Simulation summary

With HSE06-D3(BJ)//r²SCAN+rVV10 with a ωB97M-V cluster correction, we obtain for the etch step (*Si)2(*SiH)SiCl + Cl2(g) → (*Si)2SiCl2 + *SiHCl (Cl2 breaking the Si-Si dimer bond) on Si(100) 2×1 with both atoms of every dimer bearing one H (1.18 nm² surface cell) (remark: r2SCAN+rVV10 missed its lab check on barriers; a lower path may exist) an activation barrier relative to the adsorbed state of 0.84 eV, a transition-state energy relative to the separated reactants of 0.56 eV, an activation energy of the reverse reaction of 4.11 eV and an effective activation energy Ea,eff (largest uphill climb from any state to a later one) of 0.84 eV.

With rev-vdW-DF2//r²SCAN+rVV10, we obtain for the reaction Si-H* + MoOCl4 → Si-(MoOCl4·H)* on α-cristobalite SiO₂(101) surface with 4.9 Si-H groups per nm² (1.63 nm² supercell) (remark: r2SCAN+rVV10 missed its lab check on barriers) an activation energy from the adsorbed state of 1.28 eV and a transition-state energy relative to the separated reactants of 0.85 eV.

With r²SCAN+rVV10, we obtain for the ligand transfer F* + SiCl4 → Cl* + SiFCl3, which hands Cl to a top Si atom (originally bonded to 3 N and 1 F) on β-Si3N4(0001) with 6.0 F and 6.0 NH per nm² (1.50 nm² cell) (remark: this method missed its lab check on barriers) an activation barrier relative to the adsorbed state of 2.39 eV, a transition-state energy relative to the separated reactants of 2.01 eV, a reverse activation energy from the adsorbed products of 2.33 eV and an overall barrier including desorption (largest rise from any state to a later one) of 2.39 eV.

With ωB97M-V//r²SCAN+rVV10 with a CCSD(T) cluster correction, we obtain for the etch step (*Ge)(*Si)SiF2 + HF(g) → (*Si)SiF3 + *GeH (HF breaking the Si-Ge back bond; once the site has reacted with 1 F2) on Si₀.₅Ge₀.₅(100)-(2×1), with one F on each dimer atom (Si site starting with two Si–F bonds (1.59, 1.59 Å), one Si–Si bond (2.34 Å) and one Si–Ge bond (2.38 Å), 1.22 nm² periodic cell) (remark: r2SCAN+rVV10 missed its lab check on barriers; one random arrangement of the alloy) an activation barrier relative to the adsorbed state of 1.72 eV, a transition-state energy relative to the separated reactants of 1.26 eV and an activation energy of the reverse reaction of 2.31 eV.

With optB88-vdW//r²SCAN+rVV10, we obtain for the reaction C3H9OSi* + H* → C3H10OSi at a full inhibitor layer of methoxytrimethylsilane (bound by SiMe3(OMe) + H* → SiC3H9* + CH4O; 2.5 per nm²) on amorphous HfO₂ surface bearing 6.7 OH groups per nm² (1.19 nm² supercell) (remark: r2SCAN+rVV10 missed its lab check on layers' densities and losses; one patch of a glass that a learned potential made) an energy barrier to reaction of 0.74 eV, a reaction energy excluding product desorption of 0.72 eV, a ΔE_rxn to the separated products of 2.25 eV and a product desorption energy of 1.53 eV.

With r²SCAN+rVV10, we obtain for the reaction SiPh(OMe)3 → SiPh(OMe)2* + OMe* (SiPh(OMe)3 = trimethoxy(phenyl)silane) on bare Cu(111) surface (1.48 nm² supercell) (remark: this method missed its lab check on barriers) an activation energy from the adsorbed state of 1.14 eV and a transition-state energy relative to the separated reactants of -0.39 eV.

With rev-vdW-DF2//r²SCAN+rVV10, we obtain for the reaction butanal → C4H7O* + H* (as an enolate) on amorphous TiO2 with 4.1 OH per nm² (1.46 nm² cell) (remark: r2SCAN+rVV10 missed its lab check on barriers; one patch of a glass that a learned potential made) an activation energy from the adsorbed state of 0.99 eV and a transition-state energy relative to the separated reactants of -0.04 eV.

Calculations on the reaction Mo(CO)6 → MoC6O6* (in which its C bonds to the surface's O) on monoclinic ZrO₂(-111), hydroxylated (4.5 bridging OH per nm²) (1.33 nm² supercell) with HSE06-D3(BJ)//r²SCAN+rVV10 (remark: r2SCAN+rVV10 missed its lab check on barriers) yield an activation energy from the adsorbed state of 0.85 eV and a transition-state energy relative to the separated reactants of 0.02 eV.

Calculations on the reaction Mo(PhEt)2 → Mo(PhEt)* + PhEt* (Mo(PhEt)2 = bis(ethylbenzene)molybdenum) at a full inhibitor layer of 3-hexyne (bound by hexyne → C6H9* + ½ H2; 2.8 per nm²), less one molecule per cell, on pristine TiN(100) (1.78 nm² supercell) with rev-vdW-DF2//r²SCAN+rVV10 (remark: not checked against measurements; from a constrained structure, not a true saddle; the inhibitors move aside, over an unknown barrier) yield an activation energy from the adsorbed state of 1.82 eV.

Calculations on the reaction [C5H7O2]* + MoCl5 → Cl* + [C5H7O2]MoCl4* at a full inhibitor layer of acetylacetone (enol) (bound by Hacac → C5H7O2* + ½ H2; 3.3 per nm²) on bare Mo(110) surface (1.54 nm² supercell) with r²SCAN+rVV10 (remark: not checked against measurements; from a constrained structure, not a true saddle; the adsorbed precursor is ionized, so this holds only at about one per cell) yield an activation energy from the adsorbed state of 1.28 eV.

Calculations on the etch step *GeF2 + HCl(g) → *GeF2-Cl + H (on 1 O) (HCl splitting its H-Cl bond) on fluorinated rutile GeO2(110), with 5.6 terminal F and 5.6 bridging F per nm² (at a site with one Ge that starts bonded to O at 1.84, O at 1.84, O at 1.86, O at 1.86, F at 1.92 and F at 1.92 Å, 1.07 nm² cell) with r²SCAN+rVV10 (remark: not checked against measurements; sensitive to the slab's thickness) yield an activation barrier relative to the adsorbed reactants of 2.43 eV and a transition-state energy relative to the separated reactants of 2.15 eV.

Calculations on the reaction Cl* + H* → HCl(g) (recombinative desorption) at neighbouring atoms of two dimers in one row (Ge-Cl and Ge-H) on otherwise clean Ge(001)-2×1 with one Sn atom as the first atom's dimer partner (2.56 nm² surface cell) with rev-vdW-DF2//r²SCAN+rVV10 (remark: r2SCAN+rVV10 missed its lab check on barriers) yield a ΔE‡ of 1.18 eV, a reverse activation energy from the adsorbed products of 0.04 eV and an overall energy barrier including desorption (largest rise from any state to a later one) of 1.48 eV.

Calculations on the reaction Me* → CH2* + H* (ligand's decomposition on a metal; following CH4 → Me* + H) on bare Ru(0001) surface (1.01 nm² surface cell) with r²SCAN+rVV10 yield a ΔE‡ of 0.43 eV and an activation energy of the reverse reaction of 0.63 eV.

With RPBE//r²SCAN+rVV10, we obtain for the etch step (*Ge)(*GeH)2GeH + H2O(g) → (*GeH)2GeH(OH) + *GeH (H2O breaking the Ge-Ge back bond) on hydrogen-terminated germanium (110) with one Ge-H bond per top-layer atom (1.36 nm² surface cell) (remark: r2SCAN+rVV10 missed its lab check on barriers; a higher saddle may lie on the way; the saddle covers only a later part of the step) an activation barrier relative to the adsorbed reactants of 1.46 eV, a transition-state energy relative to the separated reactants of 1.50 eV and a largest energy rise from any state to a later one on the reaction profile (overall barrier) of 1.50 eV.

Calculations on the reaction Ga(CH3)3(g) + H* → Ga(CH3)2* + CH4(g) (exchange with a surface group; the molecule's C atom bonds to the surface group's H atom, and the rest of the molecule stays on the surface) at a surface P atom on H-covered In0.5Ga0.5P(001)-2×2 (one H on each dimer, 1.28 nm² cell) with ωB97M-V//r²SCAN+rVV10 (remark: not checked against measurements; one random arrangement of the alloy) yield an activation barrier relative to the adsorbed state of 1.29 eV, a transition-state energy relative to the separated reactants of 0.29 eV, a reverse activation energy from the adsorbed products of 1.54 eV and an overall energy barrier including desorption (largest rise from any state to a later one) of 1.29 eV.